Computed values

[HSE06] gallium on the silicon site near the interface of SiO2 on polar-face GaN, interface 2, GaN (000-1) (N face)/amorphous SiO2, d = 2.0 Å into the SiO2, site bonded to 1 N + 3 O atoms (remark: one site in one model; involves a charge at which the stack's own anions bond to each other; this method missed its lab check): energy of the +1/0 transition level relative to the valence-band edge of GaN = 0.44 eV, thermodynamic transition level (+1/0), energy below the conduction band edge of GaN = 2.77 eV, E_t − E_v (+1/0), a-SiO2 = 1.48 eV, E_C − E_t (+1/0, a-SiO2) = 5.99 eV
[HSE06] interstitial H near the interface of Si3N4 on the polar faces of GaN, 1.0 Å into the amorphous Si3N4 from interface 1, the Ga face, (0001), of GaN against Si3N4, bonded to 1 N at charge +1, bonded to 1 Si at charge -1 (remark: one site in one model; one charge is only metastable; the defect moves or rebonds away from this site; this method missed its lab check): energy of the +1/0 transition level relative to the valence-band edge of GaN = 4.43 eV, thermodynamic transition level (+1/0), energy below the conduction band edge of GaN = -1.22 eV, E_t − E_v (+1/0), a-Si3N4 = 3.93 eV, E_C − E_t (+1/0, a-Si3N4) = 0.52 eV